Calculated properties

Calculations on substitutional platinum in diamond-cubic Ge in Fd-3m (spin magnetic moments of 1 and 0 μB in charge states -1 and -2, respectively) with HSE06 + one-dimensional multiphonon theory (remark: the spin is unsure; the carrier changes its orbital on the way; from an extrapolated curve; other routes probably dominate; such values missed their lab check badly, and real capture can be far faster) yield a hole capture cross section by direct multiphonon emission at room temperature for the defect in charge state -2 of 1.2e-20 cm², a hole capture cross section by direct multiphonon emission at 450 K for the defect in charge state -2 of 1.6e-18 cm², a direct multiphonon rate coefficient for hole capture at room temperature into the defect with initial charge q = -2 of 2.3e-13 cm³/s and an activation energy of the hole capture cross section near 300 K for charge state -2 of 0.36 eV.
With HSE06 + one-dimensional multiphonon theory, we obtain for an oxygen interstitial in monoclinic HfO2 in P2_1/c (spin magnetic moments of 1 and 0 μB in charge states -1 and -2, respectively) (remark: one charge is never the lowest (negative U); the host also self-traps holes; from an extrapolated curve; other routes probably dominate; near or past the s-wave limit, so it only shows fast capture; such values missed their lab check badly, and real capture can be far faster) a hole capture cross section by direct multiphonon emission at room temperature for the defect in charge state -2 of 2.8e-15 cm², a hole capture cross section by direct multiphonon emission at 150 K for the defect in charge state -2 of 3.2e-15 cm², a hole capture cross section by direct multiphonon emission at 450 K for the defect in charge state -2 of 2.7e-15 cm², a direct multiphonon rate coefficient for hole capture at room temperature into the defect with initial charge q = -2 of 1.8e-08 cm³/s and an activation energy of the hole capture cross section near 300 K for charge state -2 of 0.00 eV.
With HISS + one-dimensional multiphonon theory with HSE06 coupling, we obtain for the vacancy-phosphorus pair (Vac_O–P_Si) in quartz (SiO2) in P3_221 (total magnetic moment 0 μB for q = +1 and 1 μB for q = 0, metastable configuration at q = 0) (remark: the carrier changes its orbital on the way; from an extrapolated curve; such values missed their lab check badly, and real capture can be far faster) a direct multiphonon electron capture cross-section at room temperature, charge state +1 of 3.7e-14 cm².
With HISS + one-dimensional multiphonon theory with HSE06 coupling, we obtain for interstitial H next to interstitial O in InGaZnO4 in P2/m (with its cations ordered, net spin 1 μB at charge 0 and 0 μB at charge -1) (remark: one charge is never the lowest (negative U); the carrier changes its orbital on the way; one vibration describes it poorly; from an extrapolated curve; near or past the s-wave limit, so it only shows fast capture; such values missed their lab check badly, and real capture can be far faster) a hole capture cross section by direct multiphonon emission at room temperature for the defect in charge state -1 of 8.9e-13 cm².